{"compound": "amorphous InGaZnO4 with a low mass density of 4.75 g cm⁻³", "system": "Ga atom (bonded to 4 O; 3.53 Å from the defect) at an O vacancy (charge 0; the missing O was bonded to 2 In, 1 Ga and 1 Zn; nearest metals Ga at 2.0 Å, Zn at 2.5 Å, In at 2.6 Å, In at 2.9 Å and Zn at 3.3 Å)", "method": "r2SCAN", "remark": "not checked against measurements; a learned potential made the glass; with the core hole its sign may differ", "Ga 1s BE shift (initial state only) vs. mean Ga BE of the defect-free film [eV]": 0.44, "initial-state gallium 1s core-electron binding energy minus that of the same atom without the defect [eV]": 0.20}